{"compound": "AlH2I/Mo(110) adsorption system", "method": "optB88-vdW//rev-vdW-DF2", "remark": "the same calculation in rev-vdW-DF2 missed its lab check; a bond is so stretched that an adsorbate may be little more than its pieces", "binding energy to the surface (negative if bound) [eV]": -3.62, "formation energy, ΔE_form, using solid Al, HI gas and H2 gas as references [eV]": -3.87}
{"compound": "H2S on clean Ta(110)", "system": "coverage 0.81 per nm², intact", "method": "vdW-DF2", "remark": "the same calculation in r2SCAN+rVV10 missed its lab check; at best metastable, as a reacted form is lower in r2SCAN+rVV10", "ΔE_ads (negative means binding) [eV]": -0.60}
{"compound": "CH3CN* on Si-terminated CoSi2(111)", "method": "RPBE//rev-vdW-DF2", "remark": "the same calculation in rev-vdW-DF2 missed its lab check", "binding energy to the surface (negative if bound) [eV]": -0.40, "formation energy w.r.t. CH4(g) + NH3(g) + H2(g) [eV]": 3.09}
{"compound": "H2O adsorbed on bare Si(100), with buckled dimers (p(2×2))", "system": "coverage 0.85 per nm², intact", "method": "r2SCAN+rVV10", "remark": "this method missed its lab check", "ΔE_ads (negative means binding) [eV]": -0.94}